compound; space group; theory; result
Al5Zn2Ag5; C2/m, #12; r²SCAN; "Ag 4d partial density of states at the Fermi level per eV per Ag atom 0.050; Zn 3d partial density of states at the Fermi level per eV per Zn atom 0.007; Al 3p partial density of states at the Fermi level per eV per Al atom 0.25"
TiU3K4O12; I4/mmm, #139; r²SCAN+U; "energy above the hull (EAH) 52 meV per atom; volumetric mass density 6.22 g/cc"